Simulation summary

compound; case; theory; remark; result
C on Si's site near the interface of nitrided SiO2 on the polar faces of 4H-SiC; 0.9 Å into the amorphous SiO2 from interface 2, the C face, (000-1), of 4H-SiC against nitrided SiO2, at a site bonded to 1 C + 3 O, Fermi level at the VBM of 4H-SiC, against graphite and Si; DFT (r2SCAN); "one site in one model; includes a wider rearrangement of the stack; its depth differs with its charge; not checked against measurements"; defect formation energy E_f for q = -2 11.04 eV
SiO2(101) (α-cristobalite, OSiMe3: 2.4 nm⁻², OH: 2.4 nm⁻²); "F atom (bonded to Ti; one of 4 alike) of intact adsorbed TiF4, adsorbed at an areal density of 0.61/nm²"; r2SCAN+rVV10; one of several forms of this termination; "fluorine–titanium bond length 1.77 Å; perpendicular height above the outermost heavy atom of the adsorbate-free substrate -0.8 Å"
reaction Rh(cod)(Cp)* → Rh(cyclo[CH2CH2CHCHCH2CHCHCH])(Cp)* + H* on Rh(211) precovered with 7.9 NH per nm²; 1.78 nm² cell, cod: 1,5-cyclooctadiene; harmonic transition-state theory on optB88-vdW//rev-vdW-DF2; "the same calculation in rev-vdW-DF2 missed its lab check on clean surfaces' barriers; may be too fast, as any rise to the separated fragments isn't counted"; "decadic logarithm of the forward rate coefficient in s⁻¹ at 200 °C -0.1; decadic logarithm of the forward rate coefficient in s⁻¹ at 300 °C 2.1; decadic logarithm of the forward rate coefficient in s⁻¹ at 400 °C 3.7"
single Zr atom adsorbed on Ir(100); -; r2SCAN+rVV10; -; "closest Ir separation at the diffusion saddle point (lowest-barrier hop) 2.39 Å; height above the topmost atom of the clean surface at the saddle point of the lowest-barrier hop 1.95 Å; Bader partial charge at the lowest-barrier hop's transition state 1.47 e; absolute Hirshfeld spin moment of the adatom at the saddle point of the easiest hop 0.00 μ_B"